We ran LDA on a substitutional antimony impurity at the tin site (Sb_Sn) in fluorite-type PtSn₂ [Fm3̄m] (1 out of 16) and found that its substitution energy E_sub is 0.48 eV.

We ran HSE06 on a substitutional germanium impurity at the phosphorus site (Ge_P) (next to 3 Al and 1 In) in trigonal Al₅InN₃P₃ [P3m1] (1 out of 12) (remark: doubtful) and found that its substitution energy E_sub is 2.05 eV.

We ran PBEsol on a substitutional sulfur impurity at the antimony site (S_Sb) in orthorhombic ordered Ga₀.₅Al₁.₅NSb [Cmm2] (1 out of 8) and found that its substitution energy E_sub is -1.23 eV.

When a substitutional chlorine impurity at the nitrogen site (Cl_N) (next to 2 Hf, 2 Ta and 2 Zr) in monoclinic ordered Hf₀.₅Zr₁.₅TaN₃ [Cm] (1 out of 18) is calculated with PBEsol, the substitution energy E_sub is 4.81 eV.

When a substitutional gallium impurity at the zinc site (Ga_Zn) in tetragonal Sc₄Zn [I4/mmm] (1 out of 5) is calculated with PBEsol, the substitution energy E_sub is -0.71 eV.

We ran r2SCAN+rVV10 on a substitutional niobium impurity at the molybdenum site (Nb_Mo) in orthorhombic ordered TiW₀.₅Mo₀.₅Te₄ [Pmm2] (1 out of 4) (remark: doubtful: it includes the strain energy of another functional's geometry) and found that its substitution energy E_sub is -0.85 eV.

We ran HSE06 on a substitutional molybdenum impurity at the tantalum site (Mo_Ta) in wolframite-type scandium tantalate (1 out of 4) (remark: doubtful: it includes the strain energy of another functional's geometry) and found that its substitution energy E_sub is 4.15 eV.

When a substitutional nitrogen impurity at the carbon site (N_C) in MAX-phase niobium gallium carbide (1 out of 8) is calculated with r2SCAN+D3(BJ), the substitution energy E_sub is -0.76 eV.

We ran r2SCAN on a substitutional zinc impurity at the indium site (Zn_In) in tetragonal InLaSc [P4/nmm] (1 out of 8) and found that its substitution energy E_sub is 0.76 eV.

When a substitutional tungsten impurity at the vanadium site (W_V) in tetragonal RhV [P4/mmm] (1 out of 16) is calculated with SevenNet-l3i5 (machine-learned potential), the substitution energy E_sub is 0.34 eV.

We ran r2SCAN+D3(BJ)-ATM on a substitutional lithium impurity at the gallium site (Li_Ga) (3-fold site) in tetragonal Ga₃Mo [P4₂/mnm] (1 out of 24) and found that its substitution energy E_sub is 1.12 eV.

When a substitutional lead impurity at the copper site (Pb_Cu) in orthorhombic CuInSSe [I2₁2₁2₁] (1 out of 8) is calculated with SCAN+rVV10 (remark: doubtful: it includes the strain energy of another functional's geometry), the substitution energy E_sub is 1.71 eV.

We ran PBEsol on a substitutional barium impurity at the lanthanum site (Ba_La) in tetragonal Ge₂LaRu₂Sr [P4mm] (1 out of 4) and found that its substitution energy E_sub is 0.67 eV.

We ran r2SCAN+rVV10 on a substitutional germanium impurity at the silicon site (Ge_Si) in orthorhombic CaGaLaSi [Amm2] (1 out of 7) and found that its substitution energy E_sub is -0.34 eV.

When Au substituting for Ni in RuNiCu8Al2 [P3m1] (1 in 4) is calculated with r2SCAN+rVV10, the substitution energy E_sub is 0.49 eV.

We ran rVV10 on a substitutional tellurium impurity at the sulfur site (Te_S) (site 6 of 7) in monoclinic Mo₃S₇SeTi [Pm] (1 out of 28) and found that its substitution energy E_sub is 1.47 eV.

When Ga substituting for Au in WPt6Au [P4/mmm] (1 in 4) is calculated with HSE06, the substitution energy E_sub is -2.07 eV.

When a substitutional zinc impurity at the copper site (Zn_Cu) in orthorhombic copper germanium sulfide [Imm2] (1 out of 10) is calculated with LDA (remark: doubtful: it includes the strain energy of another functional's geometry), the substitution energy E_sub is -0.31 eV.

We ran optB88-vdW on a substitutional tin impurity at the aluminum site (Sn_Al) (4-fold site) in orthorhombic Ag₂Al₂Sr [Cmme] (1 out of 12) (remark: doubtful: it includes the strain energy of another functional's geometry) and found that its substitution energy E_sub is 0.12 eV.

We ran vdW-DF-C09 on Ru substituting for Fe in Zr2Nb3Fe [R-3m] (1 in 4) (remark: doubtful: it includes the strain energy of another functional's geometry) and found that its substitution energy E_sub is -0.79 eV.

When a substitutional lead impurity at the indium site (Pb_In) in tetragonal In₂MgRh₃ [P4/mmm] (1 out of 8) is calculated with PBEsol, the substitution energy E_sub is 1.11 eV.

When yttrium on a lattice site (Y_Bi) in rhombohedral bismuth [R3̄m] (1 out of 32) is calculated with LDA (remark: doubtful: it includes the strain energy of another functional's geometry), the substitution energy E_sub is -1.15 eV.

When a substitutional iridium impurity at the zirconium site (Ir_Zr) in tetragonal dizirconium silicide [I4/mcm] (1 out of 16) is calculated with r2SCAN+rVV10, the substitution energy E_sub is 0.83 eV.

We ran r2SCAN+rVV10 on a substitutional gold impurity at the magnesium site (Au_Mg) in tetragonal magnesium acetylide [P4₂/mnm] (1 out of 16) and found that its substitution energy E_sub is 3.83 eV.